| crystal | space group | system | theory | result |
|---|---|---|---|---|
| potassium indium bismuth iodide (K₂InBiI₆) | R3̄, #148 | - | r2SCAN | lowest optical phonon frequency at Γ (imaginary shown as negative) 30.48 1/cm; mean electronic dielectric constant ε∞ 5.298; directionally averaged long-wavelength refractive index 2.302 |
| CaAs2S4 | R-3m | - | r²SCAN+D3(BJ) | E_f -0.7 eV/atom |
| cesium scandium selenide (CsScSe₂) | R3̄m, #166 | - | PBEsol | E_f -1.6 eV/atom |
| Sb4S5 | P21 | at 2 GPa | N12-SX | theoretical smallest direct gap 1.893 eV |